Computed values

Task: estimate the optB86b-vdW result for γ′-Ni3Al (+2% [001] uniaxial strain).
Answer: volume 11 Å³ per atom

Q: What does DFT-HSE06 give for ZrHf2Ru [P4mm]?
A: The bulk modulus is 134 GPa.

Q: What does DFT-r2SCAN give for Sr2Co3Ge [R-3m] (remark: doubtful: it relaxed to a cell whose proportions differ from the given one's by over 8%)?
A: The elastic constant C13 is 31.10 GPa, the elastic constant C33 is 80.82 GPa, the elastic constant C44 is 9.84 GPa, the largest spin moment on one atom is 1.832 μB, the Poisson's ratio (Hill average) is 0.340 and the longitudinal speed of sound in a polycrystal is 3.779 km/s.

Task: estimate the DFT-PBEsol result for GaAl2BSb4 [R3m].
Answer: volume 26 Å³ per atom